Simulation summary

Ru(0001) slab with an ordered (2×2) overlayer of O adatoms in threefold hcp positions (¼ monolayer), surface Ru atom (bonded to H, O and 9 Ru, and to C of the adsorbate; 1.1 Å below the adsorbate-free surface's top heavy atom) beside the adsorbed product of the step Ru(EtCp)2 → C14H17Ru* + H* (Ru(EtCp)2 dissociates at a C-H bond of an ethyl's CH3), 0.99 nm⁻² coverage by r²SCAN ΔSCF on r²SCAN+rVV10 geometries (remark: its lab check passed, but had no case like this; the product may have lower forms) → Ru 3d5/2 XPS peak position on a Fermi-referenced binding-energy scale calibrated with one measured line 280.15 eV, XPS chemical shift of Ru 3d5/2 from the substrate component 0.15 eV, ΔBE_initial(Ru 3d5/2) vs. substrate peak 0.25 eV, relaxation contribution to the Ru 3d5/2 chemical shift with respect to the substrate peak -0.10 eV